DFT results

Calculations on ZnCm6Si2S14 in P3 with r²SCAN yield an electron DOS effective mass of 1.6 m₀, an effective density of states for electrons at T = 300 K of 5.1e+19 cm^-3, an energy distance to the next-lowest conduction band with the same spin orientation of 0.18 eV, an absolute energy difference between the majority- and minority-spin conduction band edges of 0.02 eV, a mh of 3.7 m₀ and a mh* (DOS) of 6.1 m₀.

Calculations on CsCuZrSeS2 in Cmcm with r2SCAN+rVV10 yield an electron DOS effective mass of 2.4 m₀, an effective density of states for electrons at T = 300 K of 9.2e+19 cm^-3, an energy separation to the next conduction band of 0.00 eV, a mh of 0.54 m₀, a mh* (DOS) of 1.1 m₀ and a NV (300 K) of 2.9e+19 cm^-3.